* GaAlBN<sub>3</sub> (Amm2): rVV10 lattice constant a 6.455 Å, b-axis lattice constant 2.908 Å, c-axis length 15.75 Å, crystal density 3.358 g/cm^3, average nearest-neighbour interatomic distance 1.639 Å